Formula; Symmetry; measured; Method; Enthalpy of formation [eV atom⁻¹]
FeAl (iron monoaluminide); P4/mmm; FeAl (B2, Pm-3m): formation enthalpy -50 kJ/mol; r²SCAN; -0.20
MgPdV2O6; P1; -; r²SCAN+U; -2.19
HfTi3O5; C2/m; -; r²SCAN+U; -2.94
K2GeO2S; Cmcm; -; r²SCAN+rVV10; -1.71
LiCa2Mn2P3; P6_3/mmc; -; r²SCAN; -1.05
RbMgScS3; Cmcm; -; r²SCAN+rVV10; -1.85
Co3NiPt4; P4/mmm; -; r²SCAN; -0.14
LaTa2NbN6; I-4m2; -; r²SCAN; -1.21